HSE06, of the electrons alone, at long wavelengths gives La3YO6 (R-3) a birefringence magnitude of 0.024 and an optical index n of 1.925.

r2SCAN, of the electrons alone, at long wavelengths gives Ag2ZnGeS4 (Pc) a birefringence magnitude of 0.054 and an optical index n of 2.515.